ωB97M-V/SMD//B3LYP-D4 with no outer waters predicts that [Ag(OH)(H2O)]⁰(aq) (linear structure, 2S + 1 = 1) has an intrinsic atomic orbital (IAO) charge of the Ag atom of 0.70 e, a hydroxo ligand charge q(OH) from IAO population analysis of -0.80 e, an IAO-derived charge of the aquo ligand of 0.10 e and a net atomic charge of the most positive H from IAO population analysis of 0.439 e.